Pt9Ni3Fe2Mn2 in I4/mmm, tetragonal by DFT (PBE) => net magnetic moment 1.21 μB/atom
Cd2BaP2 in P-3m1, trigonal by r2SCAN meta-GGA => volume 25.8 Å³/atom
hafnium titanate in I4_1/a, tetragonal by DFT (PBE) (remark: doubtful: it includes the strain energy of another functional's geometry) => energy of mixing from HfO2 and TiO2 in the P42/nmc structure -68.20 meV/atom
V3Si4As2(001) in C222, orthorhombic, 19.3 Å thick film by DFT-LDA (remark: doubtful: it includes the strain energy of another functional's geometry) => surface energy 2.15 J/m2
VHfS4 in P2/m, monoclinic, freestanding sheet, 1-layer slab by DFT (PBE) => calculated band gap 0.00 eV
VTiPb2O6 in P4/mmm, tetragonal by WC (remark: doubtful: it includes the strain energy of another functional's geometry) => formation energy -2.15 eV/atom
WSeTe in P6_3mc, hexagonal by HSE06@PBE => calculated band gap 1.20 eV
MoW2Si6 in C222, orthorhombic, Va_Mo⁰ center, 36-atom supercell, referenced to the pure elements by DFT-LDA (remark: doubtful: it includes the strain energy of another functional's geometry) => formation energy 2.94 eV